According to vdW-DF3-opt2, F2O3Ti2 [Cmmm, orthorhombic] has a net magnetic moment of 0.00 μB/atom. According to r2SCAN, clinopyroxene MgGeO3 [C2/c] has a net magnetic moment of 0.00 μB/atom. According to HSE06+D3, P2Se6Zn2 [R-3, rhombohedral] has a net magnetic moment of 0.00 μB/atom. At the r2SCAN level, AlNYb3 [Pm-3m, cubic] (remark: the magnetic order is undecided) shows a net magnetic moment of 0.00 μB/atom.